Crystal, Symmetry, Theory, Energy below which phonons contribute half of the electrical resistivity at 77 K [meV]
ScZr3N4, "Pm-3m, cubic", r2SCAN, 22